crystal & system & theory & remark & result \\
\hline
Rh(Me-amd) adsorbed on Si-terminated MnP-type RhSi(011) (axes b < a < c) & Me-amd: N,N'-dimethylacetamidinate & r2SCAN+rVV10//rev-vdW-DF2 & the same calculation in rev-vdW-DF2 missed its lab check & formation energy (against Rh(s), CH4(g), NH3(g) and H2(g)) 3.45 eV \\
gas-phase reaction CH2CHCHCH2 → CH2CHCCH2 + H & - & r2SCAN-D4//PBE0-D3(BJ) & - & reaction enthalpy at 298 K 389.2 kJ/mol \\
polar orthorhombic (Pca21) ZrO2 with Bi on 12.5% of the cation sites and compensating vacancies on 3.12% of the O sites & stress-free, one quasi-random Zr28Bi4O62 cell, lowest unconstrained path found for polarization reversal in 32 formula units & r2SCAN+rVV10 & not checked against measurements & switching barrier 62.5 meV per formula unit \\
C at the Σ19 (116)[1$\bar{1}$0] symmetric tilt grain boundary in bcc Mo & area per solute atom of 0.61 nm² & PBEsol & the same calculation in r2SCAN missed its lab check & segregation energy from an interstitial site in bulk Mo (negative if bound) (most stable site) -2.54 eV \\